Crystal, Case, Method, Remark, Calculated band-gap energy (counting any defect levels) [eV]
charge-compensated Co-doped tetragonal Hf0.5Zr0.5O2 (P42/nmc) with Co on 3.12% of cation sites and vacancies on 1.56% of O sites, "zero external stress, random alloy modelled by one Zr16Hf15CoO63 SQS", GGA-PBEsol, not checked against measurements, 1.13
cubic (zinc blende) Al0.67Sc0.33N with 4.17% cation substitution by Be and 4.17% anion substitution by O, "zero external stress, random alloy modelled by one Al30Sc16Be2N46O2 SQS", HSE06 on r2SCAN+rVV10 geometries, this method missed its lab check, 4.01
charge-compensated Fe-doped tetragonal HfO2 (P42/nmc) with Fe on 12.5% of cation sites and vacancies on 3.12% of O sites, "zero external stress, random alloy modelled by one Hf28Fe4O62 SQS", HSE06 on r2SCAN+rVV10 geometries, "not checked against measurements; the tetragonal cell is distorted, and is tetragonal only on average", 3.56
t-phase Hf0.5Zr0.5O2 (space group P42/nmc) with 6.25 cation% Ge, "in-plane lattice fixed to the polar phase's (001) plane at -2% biaxial strain, most stable orientation of this phase, one Hf15Zr15Ge2O64 special quasirandom structure", HSE06 on r2SCAN+rVV10 geometries, not checked against measurements, 5.89